crystal & case & theory & remark & result \\
\hline
wurtzite-type ZnO with beryllium substituted on 16.7% of the cation sites & stress-free, one quasi-random Zn40Be8O48 cell, uniform polarization reversal through the layered hexagonal structure & PBEsol & not checked against measurements & ferroelectric switching barrier 175.1 meV per formula unit; end-point energy difference of the switching path (final minus initial) at fixed dopant arrangement -0.2 meV per formula unit; half of the polarisation reversal 2P_s along the c-axis 90.8 μC/cm² \\
calcium- and silicon-codoped wurtzite AlN, with 4.17% and 4.17% of cation sites occupied, respectively & stress-free, one quasi-random Al44Ca2Si2N48 cell, lowest unconstrained path found for polarization reversal in 48 formula units & r2SCAN+rVV10 & not checked against measurements & ferroelectric switching barrier 87.8 meV per formula unit \\
polar orthorhombic HfO$_{2}$ (space group Pca2_1) with 12.5% of the cations replaced by La and 12.5% by Ta & stress-free, one quasi-random Hf24La4Ta4O64 cell, uniform polarization reversal with oxygen crossing the cation planes, through Pbcm & HSE06 on r2SCAN+rVV10 geometries & not checked against measurements; the polar phase is strongly distorted & ferroelectric switching barrier 171.0 meV per formula unit \\
wurtzite-type AlN with gadolinium substituted on 4.17% of the cation sites & stress-free, one quasi-random Al46Gd2N48 cell, lowest unconstrained path found for polarization reversal in 48 formula units & r2SCAN & not checked against measurements & ferroelectric switching barrier 79.4 meV per formula unit \\